DFT results

| Compound | Symmetry | System | Method | Remark | Result |
|---|---|---|---|---|---|
| ScAl3C3 | P63/mmc | - | r2SCAN | - | lowest optical phonon at the zone centre (negative if imaginary) 64.80 cm⁻¹ |
| orthorhombic Hf3Co4Ge4 | Immm | - | PBEsol | - | density of states within about 0.4 eV of the Fermi level 0.685 states/eV per atom; shear modulus (Hill average) 96.37 GPa; Young's modulus (Hill average) 246.7 GPa; Poisson's ratio (Hill average) 0.280; longitudinal speed of sound in a polycrystal 5.303 km/s; transverse speed of sound in a polycrystal 2.931 km/s |
| monoclinic AgSnBi2Te4 | P2/m | 2 GPa | r2SCAN | - | lattice constant a 7.587 Å; lattice constant b 4.405 Å; lattice constant c 7.623 Å; density 7.973 g/cm³; mean distance to the nearest neighbour 3.063 Å; shortest distance from Bi to its first shell of neighbours 3.126 Å |
| CsPbH | P21/m | on the lattice of CsSnH | HSE06 | - | calculated band gap 0.9 eV |
| triclinic Cu2CdGeSe4 | P1 | - | SevenNet-l3i5 (machine-learned potential) | - | energy of formation -0.3 eV per atom |
| orthorhombic Pd5AuBi4 | Immm | 4 GPa | r2SCAN | - | volume 21 Å³ per atom |
| C20H46N2O2Zn2 | P-1 | - | LDA | - | mean electron mass 1.16 electron masses |
| tetragonal TiNi5Cu2 | I4/mmm | under biaxial strain of -0.8% in the (001) plane | r²SCAN+rVV10 | - | energy relative to the unstrained cell 0.857 meV/atom; mean in-plane stress, positive in tension -1.537 GPa |
| MnB4 | Immm | spins up-up-down | BEEF-vdW | doubtful: it includes the strain energy of another functional's geometry | energy relative to the parallel start -7.056 meV per Mn atom |
| monoclinic MnTeO3 | P2_1/c | - | PBEsol | not the ground state | calculated band gap 0.7 eV |
| monoclinic NaBi2S3F | P2_1/m | - | r2SCAN | - | energy of formation -1.1 eV per atom |
| tetragonal WMoPt2 | P4/mmm | - | HSE12s | - | calculated band gap 0.0 eV |
| Mo3VS8 | Pmm2 | - | r²SCAN+rVV10 | - | energy of formation -1.1 eV per atom |
| monoclinic LaRuPbSi | P2_1/m | - | vdW-DF3-opt1 | - | volume 22 Å³ per atom |
| cubic BaPtGe | P2_13 | (001)-plane biaxial strain: -3%, cell clamped out of plane | r2SCAN | - | mean distance to the nearest neighbour 2.659 Å; shortest distance from Ge to its first shell of neighbours 2.399 Å; longest distance from Ge to its first shell of neighbours 2.401 Å |
| monoclinic Lu6Te2S | C2/m | - | r2SCAN | - | density 8.868 g/cm³; mean distance to the nearest neighbour 2.863 Å; lattice constant a 14.68 Å; lattice constant b 3.829 Å; lattice constant c 9.307 Å; β of the conventional cell 106.8 ° |